Within r²SCAN, N on O's site in amorphous In-Ga-Zn oxide (In:Ga:Zn = 2:1:2) (charge 0, with N bonded to Zn at 1.93 Å, In at 2.14 Å, In at 2.16 Å) (remark: a learned potential made the glass) is found to have a net Bader charge of that nitrogen atom of -1.18 e.

N on O's site in amorphous InGaZnO4 (cooled at 3 K/ps) (charge 0, with N bonded to Zn at 1.92 Å, In at 2.10 Å, In at 2.20 Å) was studied in r²SCAN (remark: a learned potential made the glass), where its net Bader charge of that nitrogen atom equals -1.09 e.

nitrogen substituting for oxygen in amorphous indium zinc oxide with In:Zn = 2:1 (q = 0, N bound to In (2.13 Å), In (2.15 Å) and In (2.18 Å)) was studied in r²SCAN (remark: a learned potential made the glass), where its net Bader charge of that nitrogen atom equals -1.10 e.

Within r²SCAN, substitutional N at the O site in a-InGaZnO with In:Ga:Zn = 3:1:2 (charge 0, with N bonded to In at 2.12 Å, In at 2.17 Å, In at 2.17 Å, In at 2.46 Å) (remark: a learned potential made the glass) is found to have a net Bader charge of that nitrogen atom of -1.17 e.

Within r²SCAN, substitutional N at the O site in a-InGaZnO with In:Ga:Zn = 5:1:6 (charge 0, with N bonded to Zn at 2.00 Å, In at 2.19 Å, Zn at 2.27 Å, Zn at 2.37 Å, In at 2.54 Å) (remark: a learned potential made the glass) is found to have a net Bader charge of that nitrogen atom of -1.20 e.

Within r²SCAN, nitrogen substituting for oxygen in amorphous indium gallium oxide with In:Ga = 1:5 (q = 0, N bound to Ga (1.92 Å), Ga (1.94 Å) and Ga (1.99 Å)) (remark: a learned potential made the glass) is found to have a net Bader charge of that nitrogen atom of -1.25 e.

Within r²SCAN, nitrogen substituting for oxygen in amorphous indium zinc oxide with In:Zn = 1:2 (charge 0, with N bonded to Zn at 1.95 Å, Zn at 1.95 Å, Zn at 1.96 Å, In at 2.12 Å) (remark: a learned potential made the glass) is found to have a net Bader charge of that nitrogen atom of -1.31 e.